Computed values

sillenite Bi12TiO20 by r2SCAN+rVV10 => formation energy -1.55 eV/atom
Zr2Co12P7 [P-6] by r²SCAN => formation energy -0.73 eV/atom